According to r2SCAN meta-GGA, NaLi3SiO4 (I41/a) has an electron effective mass of 0.57 m_0.

At the r2SCAN meta-GGA level, La2Zn3GaAl4 intermetallic (P-4m2) shows a shortest Zn–Al distance of 2.49 Å, a shortest Ga–Al distance of 2.59 Å and a shortest La–Al distance of 3.28 Å.